Calculated properties

Compound	Symmetry	System	Method	Remark	Bulk modulus [GPa]	observed
TaW6	Fmmm	-	SevenNet-l3i5 (machine-learned potential)	-	293	-
monoclinic ZrWC	#6	-	PET-MAD-S 1.6 (machine-learned potential)	-	217	-
tetragonal Ta<sub>2</sub>Al<sub>3</sub>	#83	-	PET-OMat-S (machine-learned potential)	-	141	-
monoclinic Al<sub>3</sub>P<sub>2</sub>As	#8	-	PET-OMat-S (machine-learned potential)	-	77	-
tetragonal NbTiN<sub>2</sub>	#123	keeping the HfTiN<sub>2</sub> lattice	DFT (r2SCAN)	-	250	-
trigonal Ge<sub>3</sub>S<sub>5</sub>Se	#156	-	PBE+D3(BJ)	-	40	-
hexagonal Zr<sub>6</sub>AlSiC<sub>4</sub>	#187	-	PET-OMat-S (machine-learned potential)	-	150	-
hcp Fe	P63/mmc	-	PET-OMat-S (machine-learned potential)	-	206	Fe (bcc, Im-3m): bulk modulus = 168 GPa
MoFe2Al	Fm-3m	on the lattice of CrFe2Al	SevenNet-l3i5 (machine-learned potential)	-	291	-
Ca2MnCoO6	P4/mmm	-	PET-OMat-S (machine-learned potential)	-	119	-
hexagonal Ag<sub>3</sub>Ni<sub>3</sub>Sn<sub>2</sub>	#187	-	MACE-MPA-0 (machine-learned potential)	-	100	-
rock-salt tin antimonide	-	-	DFT-PBE	-	51	-
tetragonal FeAg	#123	keeping the FePt lattice	DFT-PBE	-	171	-
Pt3CoNi8	Pmmm	-	EAM (force field)	-	209	-
Ca2ZrTiO6	P4mm	-	rigid-ion Morse (force field)	doubtful: it relaxed to a cell whose proportions differ from the given one's by over 8%	181	-
trigonal Hg<sub>3</sub>S<sub>2</sub>Se	#156	under 3 GPa pressure	PET-OMat-S (machine-learned potential)	-	60	-